Computed values

Formula & Space group & Case & Method & Remark & Result \\
\hline
Fr$_2$LaInI$_6$ & Fm$\bar{3}$m, #225 & - & HSE06 hybrid DFT & - & atomic volume 55.2 Å^3/atom \\
BaZnGa & P6$_3$/mmc, #194 & - & HSEsol & - & softest optical mode frequency at q = 0 (negative if unstable) 53.67 cm⁻¹ \\
Pt$_6$ZnGa & Cmmm, #65 & - & r2SCAN meta-GGA & - & average distance between Ga and its 12 nearest neighbours 2.767 Å \\
Na$_2$TlInBr$_4$ & P2/m, #10 & ε_[100] = +1.5%, uniaxial & N12-SX & - & theoretical energy band gap 3.42 eV \\
W2Ti & Cmmm & - & r2SCAN meta-GGA & - & calculated density 14.52 g cm⁻³; mean nearest-neighbor separation 2.725 Å; unit-cell parameter a 4.476 Å; lattice parameter b 13.47 Å; lattice parameter c 3.153 Å; mean distance d$_{avg}$ of the 8 nearest atoms from the Ti site 2.749 Å \\
Zr$_3$AgZn$_2$ & P4/mmm, #123 & -1.6% equibiaxial strain in (001) & r2SCAN meta-GGA & - & atomic volume 18.8 Å^3/atom \\
CaMgPd$_2$O$_6$ & Amm2, #38 & - & HSE06 hybrid DFT & - & atomic volume 10.5 Å^3/atom \\
MnFe2Al3 & P4/mmm & at 12 GPa & rev-vdW-DF2 & - & atomic volume 11.3 Å^3/atom \\
RbSrCO3F & P-6m2 & +1% biaxial strain in the (10-10) plane & r2SCAN meta-GGA & - & theoretical direct band gap 4.726 eV \\
In$_3$B$_2$AsSb$_4$ & R3m, #160 & - & HISS & - & atomic volume 26.1 Å^3/atom \\
LaSi2Al2 & I4/mmm & on the lattice of LaGa2Al2 & DFT-LDA & - & theoretical energy band gap 0.00 eV \\
K4GaI5 & I4 & - & RS-DDH+SOC & - & theoretical energy band gap 4.85 eV \\
Sn$_3$SSe$_2$ & C2/c, #15 & - & PET-OMat-S (machine-learned potential) & - & E$_{form}$ -0.43 eV per atom \\
YTlTe$_2$ & R$\bar{3}$m, #166 & - & DFT (PBEsol) & - & softest optical mode frequency at q = 0 (negative if unstable) 47.41 cm⁻¹ \\
ScNi$_2$Si & P6$_3$/mmc, #194 & - & HSE06 hybrid DFT & doubtful: it includes the strain energy of another functional's geometry & E$_{form}$ -0.79 eV per atom \\
Hf$_6$PtAl$_2$ & P$\bar{6}$2m, #189 & -2% equibiaxial strain in (11$\bar{2}$0) & HSE06 hybrid DFT & - & theoretical energy band gap 0.00 eV \\